Simulation summary

Compound; Space group; Case; Functional; Remark; γ_surf [J/m^2]
Al₅CuNi₂Ti₂; P4/mbm, #127; (100) surface plane, thickness t = 13.0 Å; r2SCAN meta-GGA; -; 2.1
In₄AgLa₅; P4/mmm, #123; (110) surface plane, thickness t = 10.4 Å; DFT (PBEsol); -; 0.8
CuBO₂; I4̄2d, #122; (110) surface plane, thickness t = 12.2 Å; r2SCAN meta-GGA; -; 0.5
InB₃N₄; P3m1, #156; (112̄0) surface plane, thickness t = 5.5 Å; r2SCAN meta-GGA; doubtful: the cells may differ in a second way, such as a distortion that only some of them made, so their differences needn't come from the stated change; -2.0